First-principles data

1. ordered InP$_{0.4}$Sb$_{0.6}$ (I-4m2): PBEsol (remark: without LO-TO splitting) highest zone-center phonon frequency 286 cm-1